Computed values

| crystal | symmetry | system | theory | shortest distance from C to its first shell of neighbours [Å] | longest distance from C to its first shell of neighbours [Å] |
|---|---|---|---|---|---|
| Pu2C3-type lanthanum sesquicarbide | - | uniaxial strain ∥ [111]: -1.5%, transverse dimensions constant | DFT-PBE | 1.331 | 1.331 |
| Si8C3Ge5 | Pm | - | DFT-r2SCAN | 1.907 | 2.171 |
| Ge3Si8C | Cm, no. 8 | - | DFT-r2SCAN | 1.949 | 2.154 |
| Ta5TiC3Si3 | Cm, no. 8 | - | DFT-PBEsol | 2.088 | 2.336 |
| Sn3Si4C5Ge2 | Cm, no. 8 | - | DFT-PBEsol | 1.824 | 2.422 |
| Hf2CN | Pm, no. 6 | - | DFT-r2SCAN | 2.238 | 2.317 |
| Ge2COS | Cc, no. 9 | - | DFT-PBE | 1.867 | 1.893 |
| Ti5WC3 (titanium tungsten carbide) | Cm, no. 8 | - | DFT-PBEsol | 2.046 | 2.129 |
| Nb6CP5 | P2/m, no. 10 | - | DFT-PBEsol | 2.149 | 2.237 |
| SnSi5C2Ge4 | Cm, no. 8 | - | DFT-PBE | 1.914 | 2.254 |
| Zr2Ta3C5 | C2/m | - | DFT-PBEsol | 2.219 | 2.314 |
| ScNi6C2Te2 | Pm, no. 6 | - | DFT-PBEsol | 1.805 | 2.030 |